Relaxed structures from a DFT study of these cases:
- bulk wurtzite Al0.67Sc0.33N; ordered alloy with zigzag chains of the rarer cation, stress-free
- bulk CsCl-type IrAl; stress-free
- a shorted capacitor of wurtzite Al0.67Sc0.33N (0001) between Ir-ended IrAl(001) electrodes; 8 cation planes thick, ordered alloy with zigzag chains of the rarer cation, CsCl-type IrAl strained to fit the film, abrupt single-domain model

They can include metastable forms, forms that only their symmetry keeps from distorting, and reference structures, such as a clean host or a free molecule. Many lattices were held, and may come from another functional. Learned potentials proposed many of the starting structures, and made any amorphous part.

A periodic stack of film and electrode (78 Al, 40 Ir, 72 N and 24 Sc atoms), relaxed in r2SCAN+rVV10 with its third lattice vector free:
214
Lattice="5.6364 0 0 -2.8182 14.7152 0 -1.4425 -3.1897 31.3132" pbc="T T T"
Al 2.786 1.535 0.05
Al -0.027 3.174 0.044
Al 0.045 6.489 0.032
Al 2.863 7.938 0.033
N 2.865 11.484 1.839
N 2.866 1.643 1.937
N 0.044 3.036 1.93
N 0.111 6.601 1.915
N 2.923 7.869 1.914
N 0.083 12.809 1.871
N 5.457 -0.11 2.119
N 2.665 4.761 2.12
N -0.152 9.708 2.095
Sc 1.935 9.668 2.349
Sc 1.918 -0.139 2.4
Sc -0.888 4.83 2.408
Al 4.649 1.578 2.509
Al 1.833 3.1 2.505
Al 1.875 6.445 2.505
Al -0.94 8.03 2.491
Al -0.978 11.374 2.452
Al 1.841 12.911 2.491
N -1.063 11.483 4.346
N 4.582 1.668 4.388
N 1.761 2.997 4.38
N 1.79 6.564 4.387
N -1.028 7.928 4.381
N 1.76 12.803 4.374
N 1.997 -0.126 4.594
N -0.806 4.799 4.575
N 2.01 9.688 4.554
Sc -0.075 9.71 4.849
Sc -0.101 -0.119 4.859
Sc 2.739 4.774 4.86
Al 2.804 1.566 4.963
Al -0.009 3.112 4.966
Al 0.007 6.476 4.963
Al 2.824 8.013 4.959
Al 2.808 11.366 4.96
Al -0.016 12.905 4.967
N 2.884 1.676 6.841
N 0.07 3.008 6.843
N 0.075 6.57 6.837
N 2.892 7.915 6.849
N 2.889 11.466 6.849
N 0.068 12.799 6.854
N 2.658 4.782 7.034
N -0.178 -0.118 7.058
N -0.156 9.698 7.085
Sc 1.93 -0.106 7.3
Sc -0.89 4.787 7.337
Al 4.655 1.582 7.434
Al 1.842 3.109 7.445
Al 1.849 6.457 7.42
Al -0.964 7.998 7.428
Sc 1.937 9.686 7.354
Al 1.845 12.906 7.441
Al -0.979 11.377 7.458
N 4.582 1.694 9.314
N 1.764 3.005 9.326
N 1.762 6.553 9.294
N -1.043 7.88 9.31
N 1.767 12.802 9.329
N -1.071 11.487 9.357
N 2.018 -0.092 9.467
N -0.811 4.78 9.507
N 2.013 9.679 9.588
Sc -0.078 -0.088 9.734
Sc 2.74 4.779 9.815
Sc -0.114 9.672 9.761
Al 2.815 1.578 9.923
Al -0.005 3.115 9.939
Al 0.003 6.439 9.924
Al 2.82 7.955 9.888
Al -0.016 12.955 9.885
Al 2.795 11.382 9.95
N 2.888 1.681 11.82
N 0.074 3.009 11.832
N 0.085 6.538 11.81
N 2.893 7.828 11.756
N 0.055 12.873 11.759
N -0.172 -0.078 11.867
N -0.198 9.667 11.946
N -2.777 11.48 11.897
N 2.658 4.776 11.965
Sc 1.912 9.587 12.123
Sc 1.874 -0.068 12.296
Sc -0.916 4.768 12.349
Al -0.918 11.392 12.289
Al 1.823 13.029 12.31
Al -0.963 1.555 12.415
Al 1.856 3.133 12.436
Al 1.859 6.421 12.429
Al -0.992 7.956 12.372
N -1.073 7.861 14.246
Al -2.834 11.359 14.208
N -1.019 11.529 14.177
N 1.79 12.886 14.2
N -1.003 1.608 14.316
N 1.808 3.063 14.33
N 1.79 6.564 14.315
N 2.065 9.679 14.301
N 1.964 -0.061 14.454
N -0.834 4.743 14.521
Sc -0.063 9.68 14.57
Al 0.001 12.974 14.783
Al 2.833 1.592 14.902
Al 0.019 3.079 14.93
Al -0.011 6.448 14.876
Al 2.817 8.035 14.927
Sc -0.074 -0.141 14.984
Sc 2.742 4.824 14.981
N -0.208 9.684 16.558
N 0.101 12.848 16.602
N 0.043 6.572 16.718
N 2.944 1.708 16.789
N 0.136 2.957 16.826
N 2.857 7.938 16.897
N -0.151 -0.158 17.193
N 2.661 4.868 17.208
Al -0.792 11.319 17.213
Al -0.907 8.095 17.302
Sc 2.017 -0.113 17.371
Sc -0.809 4.776 17.387
Al -0.961 1.562 17.54
Al 1.889 3.122 17.539
Sc 1.657 9.639 17.494
Al 1.711 6.548 17.596
Al 4.44 -1.752 17.689
Ir -2.527 11.393 18.851
Ir 0.238 -0.503 19.515
Ir -2.494 8.227 19.478
Ir 0.297 11.268 19.511
Ir 3.063 5.245 19.551
Ir 0.328 8.245 19.553
Ir 3.113 -0.591 19.7
Ir 3.115 2.333 19.661
Ir 0.293 2.389 19.655
Ir 0.31 5.33 19.693
Al 1.717 9.777 20.948
N -2.529 11.162 20.905
Al 1.657 -2.085 21.031
Al -1.127 6.804 21.03
Al -1.11 9.778 20.958
Al 4.546 -2.108 21.079
Al -1.111 0.887 21.128
Al 1.679 0.892 21.093
Al -1.126 3.843 21.072
Al 1.705 3.84 21.106
Al 1.725 6.839 21.065
Ir 0.29 -0.592 22.681
Ir 3.102 -0.578 22.74
Ir 0.29 2.382 22.738
Ir 3.11 2.376 22.746
Ir 0.291 5.328 22.727
Ir 3.113 5.329 22.65
Ir -2.518 8.31 22.659
Ir 0.293 8.295 22.681
Ir 0.288 11.216 22.74
Ir -2.523 11.218 22.963
Al -1.12 0.895 24.248
Al -1.115 3.861 24.243
Al 1.703 3.861 24.242
Al -1.11 6.811 24.194
Al 1.699 6.812 24.188
Al -1.138 -2.005 24.293
Al 1.718 -2.006 24.298
Al 1.702 0.898 24.251
Al -1.091 9.718 24.279
Al 1.673 9.719 24.27
Ir -2.529 8.244 25.747
Ir 0.29 -0.55 25.801
Ir 3.109 -0.536 25.836
Ir 0.293 2.378 25.797
Ir 3.112 2.391 25.811
Ir -2.524 5.341 25.755
Ir 0.298 5.333 25.796
Ir 0.294 8.233 25.791
Ir -2.534 11.218 25.828
Ir 0.288 11.223 25.805
Al -1.168 9.729 27.306
Al 1.738 9.747 27.336
Al -1.11 -2.062 27.41
Al 1.686 -2.052 27.385
Al -1.106 0.915 27.416
Al 1.706 0.922 27.431
Al -1.105 3.886 27.355
Al 1.716 3.873 27.363
Al -1.122 6.788 27.385
Al 1.725 6.793 27.381
Ir 0.296 -0.511 28.813
Ir 0.315 2.574 28.817
Ir -2.493 5.221 28.817
Ir -2.517 8.267 28.77
Ir 0.285 8.369 28.769
Ir 0.269 11.04 28.801
Ir 3.105 -0.729 28.852
Ir 3.156 2.266 28.89
Ir -2.504 11.239 28.866
Ir 0.342 5.564 28.964
N 0.283 9.66 30.575
N 3.099 -1.439 30.819
N 0.28 -0.243 30.842
N 0.375 3.279 30.778
N -2.44 4.756 30.818
N -2.503 8.311 30.804
N -2.225 1.673 31.008
N 0.602 6.411 31.024
N -2.262 11.406 31.033
Sc 1.349 1.504 31.221
Sc -1.482 6.541 31.175
Sc 1.311 11.478 31.238
Al 1.354 8.162 31.254
Al -1.467 9.757 31.299
